Computed values

According to PBEsol+DMFT, PtNiO2(11-20) (R-3m, rhombohedral) (4.3 Å thin film) (remark: not the ground state) has a largest long-lived d-shell local moment in the paramagnetic state of 1.767 μ_B and a highest instantaneous on-site magnetic moment of the d electrons of 1.848 μ_B.

According to PBEsol, a neutral H interstitial in Ta3TiC3Si (Cm) (24-atom cell) has a D(E) averaged from about 0.4 eV below to about 0.4 eV above EF of 0.327 states/eV per atom.

At the r2SCAN+D4 level, the point defect O_i⁰ in RbCa2Cl5 (Immm, orthorhombic) (calculated in a cell of 32 atoms) shows a calculated largest spacing between adjacent energy levels near the Fermi level of 4.575 eV and a calculated occupied-unoccupied gap of 4.575 eV.

According to PBEsol, the point defect Te_Sb (next to 1 Mo, 1 P and 2 W) in WMoP2Sb2 (Cm, monoclinic) (Te doping level: 12.5%) has a D(E) averaged from about 0.4 eV below to about 0.4 eV above EF of 0.314 states/eV per atom.

At the rev-vdW-DF2 level, the point defect Sn_i⁰ in Sn2S3Te (P3m1, trigonal) (calculated in a cell of 24 atoms) shows a D(E) averaged from about 0.4 eV below to about 0.4 eV above EF of 0.372 states/eV per atom.

According to mTASK, the point defect v_Pu⁰ in PuAl3 (Pm-3m, cubic) (calculated in a cell of 32 atoms) (remark: not the ground state) has a D(E) averaged from about 0.4 eV below to about 0.4 eV above EF of 1.148 states/eV per atom, a spin polarization P close to the Fermi level of 67.31 %, a total spin magnetic moment of the cell of 40.67 μ_B and a maximum atom-resolved spin moment of 5.392 μ_B.

At the r2SCAN level, a neutral Sc interstitial in Mg2Sc6N (Fm-3m) (36-atom cell) shows a maximum change in position of a host atom of 3.210 Å.

At the HSE06 level, the (101) surface of Ba5Sr4Mg (P4/mmm) (12.9 Å film) shows a D(E) averaged from about 0.2 eV below to about 0.2 eV above EF of 1.185 states/eV per atom.

According to r2SCAN, the point defect Bi_Ga (site 1 of 3) in FeGa (R-3m, rhombohedral) (1/13 substitution) has a ΔE_sub of 3.19 eV.

At the r2SCAN level, YbAu3(100) (Pmmn, orthorhombic) (4.9 Å thin film) shows a calculated energy band gap of 0.00 eV.

According to HSE06, Pd2PtGe2(010) (Cmc2_1, orthorhombic) (13.6 Å thin film) has a D(E) averaged from about 0.2 eV below to about 0.2 eV above EF of 0.180 states/eV per atom.

At the MACE-MPA-0 (machine-learned potential) level, La2Co2O5 (C2/c, monoclinic) shows an average volume per atom of 13.6 Å³ per atom.

At the LDA level, CaCu2S2(11-20) (P-3m1, trigonal) (7.7 Å thin film) shows a valence band maximum below the vacuum level of 4.27 eV.

At the EAM (force field) level, Ni5Co5Cu (Cm) shows an average volume per atom of 11.1 Å³ per atom.

At the PBEsol level, Hf2ZrCoCu2Al3 (Amm2, orthorhombic) shows a D(E) averaged from about 0.2 eV below to about 0.2 eV above EF of 0.724 states/eV per atom, a VRH shear modulus G of 72.76 GPa, an isotropic Young's modulus in the Voigt–Reuss–Hill (VRH) scheme of 186.7 GPa, a Poisson's ratio from the Hill-averaged bulk and shear moduli of 0.283, a longitudinal sound speed in the polycrystalline material of 5.349 km s⁻¹ and a S-wave velocity of the polycrystalline material of 2.942 km s⁻¹.

According to LDA, the point defect Hg_Ag in NaAgC2N2 (R-3m, rhombohedral) (1/4 substitution) (remark: doubtful) has a total spin magnetic moment of the cell of 0.000 μ_B and a maximum atom-resolved spin moment of 0.000 μ_B.

At the r2SCAN level, the point defect Zn_Al (site 2 of 3) in ScGa3Al3N7 (Cm, monoclinic) (1/9 substitution) shows a unit cell dimension a of 10.55 Å, a unit cell dimension b of 3.191 Å, a unit-cell parameter c of 9.549 Å, an average distance from the impurity site to the 4 nearest atoms of 2.028 Å and a change in average atomic volume of 0.716 %.

At the HSE06+D3(BJ) level, NbReSe4 (Pm, monoclinic) shows a calculated energy band gap of 1.12 eV.

According to HSEsol, the (100) surface of Ce2Pd2Pb (P4/mbm) (11.7 Å film) has a calculated energy band gap of 0.00 eV.

According to BEEF-vdW, the point defect v_Cr⁰ in TaWCr2 (Fm-3m, cubic) (supercell size: 32 atoms, reference: pure elements) has a ΔEf of 2.69 eV.

At the r2SCAN level, Hf5MnFe4 (P4/mmm, tetragonal) shows a D(E) averaged from about 0.2 eV below to about 0.2 eV above EF of 0.318 states/eV per atom.

At the PBEsol level, Sr substituting for La in LaScC (Pmmn) (1 in 12) shows a D(E) averaged from about 0.4 eV below to about 0.4 eV above EF of 0.926 states/eV per atom.

According to HSE06, Hf3Pt2NiAl3 (P-62m, hexagonal) has a K0 of 168 GPa.

According to vdW-DF3-opt2, Nb6CN2(10-10) (P-31m, trigonal) (4.6 Å thin film) has a D(E) averaged from about 0.2 eV below to about 0.2 eV above EF of 0.740 states/eV per atom.

At the rVV10 level, CrGa2S4 (P-3m1, trigonal) shows a net spin moment of 0.49 μB per atom.

At the r2SCAN+D3(BJ) level, SbVO4 (I4_1md, tetragonal) shows a calculated largest spacing between adjacent energy levels near the Fermi level of 0.946 eV and a calculated occupied-unoccupied gap of 0.147 eV.

According to r2SCAN, the point defect v_Se⁰ (site 2 of 2) in PdNi3Se6 (R3, rhombohedral) (supercell size: 30 atoms, reference: pure elements) has a ΔEf of 1.20 eV.

According to HSE06, YbRu2Ge2(100) (I4/mmm, tetragonal) (6.3 Å thin film) has a calculated energy band gap of 0.00 eV.

At the r2SCAN level, Sc3In2GaN6 (P-3m1, trigonal) shows a unit cell dimension a of 3.194 Å and a unit-cell parameter c of 15.57 Å.

According to optB88-vdW, Pt2CuAl(100) (I4/mmm, tetragonal) (6.0 Å thin film) (remark: doubtful: it includes the strain energy of another functional's geometry) has a surface energy per unit area of 1.90 J/m^2.

At the r2SCAN+rVV10 level, Ni12CrGe5 (P-62m) (middle pair) shows a D(E) averaged from about 0.4 eV below to about 0.4 eV above EF of 0.632 states/eV per atom, a spin polarization P close to the Fermi level of 6.13 %, a total spin magnetic moment of the cell of 8.577 μ_B, a maximum atom-resolved spin moment of 2.882 μ_B and a binding energy Eb of the defect pair (negative for attraction) of -0.141 eV.

According to r2SCAN, Ti2MoCo3Si3 (Amm2, orthorhombic) has a D(E) averaged from about 0.4 eV below to about 0.4 eV above EF of 0.709 states/eV per atom.